Simulation summary

When B4PAsSb2 [I-42m] (-1.5% (001) biaxial strain) is calculated with TM, the strain energy is 5.889 meV atom⁻¹ and the half-trace of the in-plane stress tensor (compression negative) is -4.257 GPa.
We ran DFT-PBEsol on ScGaAl2N4 [P-42m] (+1.5% (001) biaxial strain) and found that its strain energy is 2.982 meV atom⁻¹ and its half-trace of the in-plane stress tensor (compression negative) is 2.740 GPa.
We ran GFN1-xTB (tight binding) on InAl3P2As2 [R3m] (+2% (0001) biaxial strain) and found that its strain energy is 6.836 meV atom⁻¹ and its half-trace of the in-plane stress tensor (compression negative) is 2.379 GPa.
We ran r2SCAN+D3(BJ) on Be4SO3 [Amm2] (+2% (001) biaxial strain) and found that its strain energy is 7.323 meV atom⁻¹ and its half-trace of the in-plane stress tensor (compression negative) is 6.513 GPa.
When β-Ga2O3 (-1.5% (001) biaxial strain) is calculated with DFT-r2SCAN, the strain energy is 5.396 meV atom⁻¹ and the half-trace of the in-plane stress tensor (compression negative) is -5.262 GPa.
When BeS [P-3m1] (-3% (0001) biaxial strain, out-of-plane dimension fixed) is calculated with rVV10, the strain energy is 21.38 meV atom⁻¹ and the half-trace of the in-plane stress tensor (compression negative) is -7.282 GPa.
We ran optPBE-vdW on ScAlN2 [I41/amd] (+1.5% biaxial strain in the (001) plane) and found that its strain energy is 4.772 meV atom⁻¹ and its half-trace of the in-plane stress tensor (compression negative) is 4.991 GPa.
When Mg5ZnO6 [R32] (+0.5% (0001) biaxial strain) is calculated with PET-OMat-S (machine-learned potential), the strain energy is 0.402 meV atom⁻¹ and the half-trace of the in-plane stress tensor (compression negative) is 1.115 GPa.